Calculated properties

crystal & system & functional & shortest nonbonded distance from O of the adsorbed species to Co of the substrate surface [Å] & largest Δr(Mo–O) upon adsorption [Å] & largest Δr(Mo–Cl) upon adsorption [Å] \\
\hline
MoO$_2$Cl$_2$ adsorbed on Co(0001) precovered with 1 ML H in fcc hollows & coverage 1.19 × 10¹⁴ cm⁻², molecular state & r2SCAN+rVV10 & 3.32 & 0.006 & 0.003 \\